Within DFT-HSE06, Ag$_2$Cu$_2$Cd$_2$SnGeSe$_8$ (C2) (remark: doubtful: it includes the strain energy of another functional's geometry) is found to have an energy of mixing from AgCuCdGeSe4 and AgCuCdSnSe4 in the I-4 structure of 2.958 meV/atom.